Q: What does r2SCAN+rVV10 give for Al(110) + 8.9 I/nm² (adsorbed on the bare surface) (surface area of 0.90 nm² per cell) (remark: a rebuilt layer, which a real surface needn't reach; from a provisional projection)?
A: The arithmetic mean of the I-Al ICOHP over added I atoms bonded to 1 Al is -5.69 eV and the mean I-Al bond order (ICOBI) for added I bonded to 1 Al is 0.95.